With r2SCAN-L, we obtain for Ti_V (site 1 of 2) in V-Mo-Rh compound V4MoRh5 (P4/mmm, no. 123) (12.5% Ti substitution) an average DOS within approximately ±0.4 eV of the Fermi level of 1.060 states/eV per atom.
Calculations on As_Al in Fe2Al3Si (iron aluminum silicide) (Fd-3m, no. 227) (1 out of 12) with r2SCAN+rVV10 yield a substitution energy E_sub of 1.26 eV.
With GGA-PBEsol, we obtain for a (010)-oriented Sc2CoSiGe surface (C2/m, no. 12) (3.9 Å thick film) an average DOS within approximately ±0.2 eV of the Fermi level of 0.977 states/eV per atom.
Calculations on a (110)-oriented surface of Ca2Hf3O8 (calcium hafnium oxide) (C2/m, no. 12) (16.4 Å thick film) with DFT-LDA yield an ionisation energy of 6.28 eV.
With GGA-PBEsol, we obtain for V_Zn[0] (7-fold site) in Ba-Zn-Sn compound Ba2Zn6Sn3 (P31m, no. 157) (33 atoms per supercell) (remark: doubtful: the average over energy may be far from the value at the Fermi level itself, and can even change the other way) an average DOS within approximately ±0.4 eV of the Fermi level of 0.353 states/eV per atom.
Calculations on a two-dimensional structure of ZrBrCl (P21/m, no. 11) (2L) with DFT-LDA (remark: doubtful) yield a CBM effective mass of 0.50 m_0.
Calculations on In_Nb in NbAs (niobium arsenide) (I41md, no. 109) (1 out of 18) with r2SCAN+SOC (remark: doubtful) yield a substitution energy E_sub of 3.41 eV.
With GGA-PBEsol, we obtain for RbNbS3 (rubidium niobium sulfide) (Cmc21, no. 36) a ΔHf of -1.11 eV atom⁻¹.